DFT results

monoclinic ordered LiAgSe₀.₇₅S₀.₂₅ (space group Cm) by vdW-DF-C09 => formation enthalpy -0.66 eV per atom
triclinic K₃Ga₃SeS₂Te₃ (space group P1) by HSE06+D3(BJ) => formation enthalpy -0.95 eV per atom